DFT results

We ran r2SCAN+rVV10 on PbReO4Cl in Pmn21 and found that its energy of formation is -1.71 eV per atom.

When K2Hf3Se6 in C2/m is calculated with r2SCAN+rVV10, from the optical spectrum, the plasma energy of the free electrons is 3.33 eV.

When PtBeSi3 in P3m1 is calculated with DFT (r2SCAN), the cohesive energy is 4.87 eV/atom and the states at Fermi level is 0.358 per eV per atom.

We ran DFT (r2SCAN) on Na2Ca3AuSb3 in Imm2 and found that its mean electron mass is 0.30 electron masses.

We ran DFT (r2SCAN) on MgPt4Ga4 in R-3m and found that its energy of formation is -0.66 eV per atom.

We ran the Bethe-Salpeter equation (on r2SCAN's bands) on Ti2O3(OH)2·2H2O in Cm and found that its binding energy of the lowest singlet exciton by the Bethe-Salpeter equation is 1.099 eV, its height of the first bright exciton above the lowest singlet is 0.000 meV, its separation of the lowest singlet from the first that isn't dark is 0.000 meV, its total oscillator strength of the first bright exciton is 1.77 per nm³, its best-polarised oscillator strength of the first bright exciton is 5.3 per nm³ and its height of the lowest singlet exciton above the lowest triplet is 322.5 meV.

We ran DFT (r2SCAN) on Na2SiO3 in Cmc2_1 (no spin) and found that its theoretical least direct gap is 4.93 eV.

When Zr3HgAl in Cmmm is calculated with DFT (PBEsol), the volume is 20.2 Å³ per atom.

When La3Co in P-3m1 is calculated with r2SCAN+rVV10, the volume is 31.4 Å³ per atom.

When Lu3GaZr2F20 in C2/c is calculated with hybrid DFT (HSE06), the theoretical band gap is 8.42 eV.

We ran r2SCAN+rVV10 on BiTaS2 in P-6m2 (wavelength: 633, thickness: 10) and found that its share of sunlight that a flat surface absorbs is 46 %, its transmittance of daylight through a film 10 nm thick is 44 %, its width of the hyperbolic range of photon energy is 0.56 eV and its contrast of the reflectance between polarisations at 633 nm is 24 points.

When NaBa in Pm-3m is calculated with DFT (PBE), the net moment is 0.00 μB per atom.

We ran r2SCAN+rVV10 on SrZn2Al2 in I4/mmm and found that its volume is 20.1 Å³ per atom.

When Na2SnAs2 in P-4m2 is calculated with hybrid DFT (HSE06), the theoretical band gap is 0.00 eV.

We ran DFT (r2SCAN) on DyPt2Ga3 in P6/mmm and found that its shear modulus is 60 GPa and its Young's modulus is 158 GPa.

When KCN in Imm2 is calculated with hybrid DFT (HSE06), the theoretical least direct gap is 7.55 eV.